CdSnI4 (P-3m1) by r2SCAN+rVV10 -> K0 17 GPa
Ba5IrO8(10-1) surface (P-1), on: anion by r2SCAN meta-GGA -> H adsorption energy at an anion site -1.30 eV
Rb2CoSe2 (Ibam) by r2SCAN+rVV10 -> ΔEf -0.98 eV/atom
rock salt scandium monoselenide (Fm-3m) by r2SCAN meta-GGA -> ρ_calc 5.06 g cm⁻³, ΔE vs. competing phases 33 meV/atom, energy of cohesion 5.08 eV/atom, total DOS at the Fermi energy 0.60 per eV per atom
KNaLaTaO5 (P4/nmm) by r2SCAN meta-GGA -> average volume per atom 15.4 A^3/atom
Ca3LaAsTe2Se (R3m) by r2SCAN+rVV10 -> ρ_calc 4.65 g cm⁻³, ΔE vs. competing phases 43 meV/atom, energy of cohesion 4.67 eV/atom
B1 cadmium monosulfide by r2SCAN+rVV10 -> ⟨γ⟩_Wulff 0.58 J m⁻², area fraction of the dominant facet family in the Wulff shape 78 %, equilibrium morphology flatness 1, elongation of the Wulff shape 1, formation energy E_f of 5 nm NPs -0.647 eV/atom
NaBiHf2O6(01-15) surface (R3) by r2SCAN meta-GGA -> specific surface energy 1.29 J m⁻²
Li2AgSc3S6(0001) surface (P31m) by r2SCAN meta-GGA (remark: perhaps lowered by a distortion) -> specific surface energy 0.48 J m⁻²
Nb3W2Si3C (P63/mcm) by r2SCAN meta-GGA -> net spin moment 0.00 Bohr magnetons per atom
Ba2O(O2) (C2/m), (10-1) slab by r2SCAN+rVV10 -> E_vac − E_VBM 4.07 eV
Ca2TiGeO6 (P21/c) by r2SCAN meta-GGA -> net spin moment 0.00 Bohr magnetons per atom
Pm31AsN30 (R-3) by r2SCAN meta-GGA -> ρ_calc 7.92 g cm⁻³, ΔE vs. competing phases 37 meV/atom
Mn2CoAs3 (P63/mmc) by r2SCAN meta-GGA -> ρ_calc 6.70 g cm⁻³, ΔE vs. competing phases 6 meV/atom, energy of cohesion 3.67 eV/atom, total DOS at the Fermi energy 0.31 per eV per atom
FeSc15O24 (R-3) by HSE06 hybrid DFT -> theoretical bandgap 4.04 eV
Ba5In3HfTa3O18 (C2/m) by r2SCAN meta-GGA -> net spin moment 0.00 Bohr magnetons per atom